Simulation summary

With DFT-r2SCAN, we obtain for ScAuP₂ (P4/nmm, #129) an enthalpy of formation of -0.61 eV per atom.

Calculations on TlLuS2 (R-3m) with DFT-HSE06 yield a theoretical electronic band gap of 1.75 eV.

With DFT-r2SCAN, we obtain for Sm3CuGeS7 (P63) a minimum Ge–S interatomic distance of 2.18 angstrom, a minimum Cu–S interatomic distance of 2.24 angstrom and a minimum Sm–S interatomic distance of 2.80 angstrom.

With DFT-r2SCAN, we obtain for Ru2MnSi (P4/mmm) an average Bader volume of Ru of 15.5 Å^3, an average Bader volume of Mn of 9.2 Å^3 and an average Bader volume of Si of 10.6 Å^3.

Calculations on RhIr₂Zn₅ (I4/mmm, #139) with DFT-r2SCAN yield a n(Rh 4d) per atom summed over filled states of 8.8, a mean energy of the filled rhodium 4d states measured from the Fermi level of -2.30 eV, a n(Ir 5d) per atom summed over filled states of 8.5, a mean energy of the filled iridium 5d states measured from the Fermi level of -2.64 eV, a n(Zn 3d) per atom summed over filled states of 10 and a mean energy of the filled zinc 3d states measured from the Fermi level of -7.44 eV.

With r²SCAN+rVV10, we obtain for Cs₂AgSb (Cmcm, #63) a mean Bader charge on cesium atoms of 0.69 e, a mean Bader charge on silver atoms of -0.34 e and a mean Bader charge on antimony atoms of -1.05 e.

Calculations on Cu₄OF₅ (Pmn2₁, #31) with DFT-r2SCAN yield an enthalpy of formation of -1.44 eV per atom.

With DFT-r2SCAN, we obtain for Fe₅Rh₃ (Im3̄m, #229) a relative change in magnetic moment per unit volumetric strain, (dM/M)/(dV/V) of 0.31 and a hydrostatic bulk modulus of 206 GPa.

Calculations on CaFeAsF (P4/nmm) with DFT-r2SCAN yield an energy separation to the next valence band of the same spin of 0.99 eV.

Calculations on Ba₃Co₄Sn₁₆ (I4/mmm, #139) with DFT-r2SCAN yield a mean atomic volume of 26.1 Å3/atom.

Calculations on Li₅Fe₃Sn₂O₁₀ (P1̄, #2) with r²SCAN+U yield a total magnetic moment per atom of 0.00 μ_B/atom.

With DFT-r2SCAN, we obtain for Zr5Pt (Cmmm) a real relative permittivity (n² − k²) at 633 nm of -6.0 and an imaginary relative permittivity (2nk) at 633 nm of 20.

Calculations on MnSe₅ (P2/m, #10) with r²SCAN+rVV10 yield a valence band DOS mass of 2.7 m_e, a N_v at room temperature of 1.1e+20 cm^-3 and an energy separation to the next valence band of the same spin of 0.00 eV.

Calculations on MoNi2Pt9 (P4/mmm) with DFT-r2SCAN yield a mean Bader charge on molybdenum atoms of 1.30 e, a mean Bader charge on nickel atoms of 0.53 e and a mean Bader charge on platinum atoms of -0.26 e.

Calculations on SnF2 (P42/mnm) with DFT-r2SCAN yield a ΔE(VB1–VB2) of 1.39 eV.

Calculations on Tl2CaFeF6 (I4/mmm) with r²SCAN+U yield a N_v at room temperature of 1.8e+21 cm^-3, an energy separation to the next valence band of the same spin of 2.62 eV and an energy separation between the spin-up and spin-down valence-band maxima of 1.86 eV.